Computed values

## Cl$_5$CoFSn in P1, #1, at 0.5 GPa
HISS results
theoretical VBM–CBM gap: 4.33 eV